Within HSE, Mg on Hf's site next to interstitial H in HfO2 in Pca21 (remark: the host may rearrange around Mg_Hf–H_i(+2); a lower state of Mg_Hf–H_i(+2) may be missing; the host may rearrange around Mg_Hf(+1)) is found to have a binding energy Eb (Mg_Hf^{+} + H_i^{+} → (Mg_Hf–H_i)^{2+}, positive means attraction) of 0.41 eV.